Crystal & Space group & Case & Theory & Result \\
\hline
CoPdSi4(11-20) surface & #166 & 5.8 Å thick film & r²SCAN & mean distance to the nearest neighbour 2.294 Å; distance between the film's outermost nuclei 3.949 Å; shortest distance between two atoms 2.243 Å \\
Mg2PtPd3(1 0 0) surface & #65 & 6.0 Å thick film & HSE06 & theoretical band gap 0.0 eV \\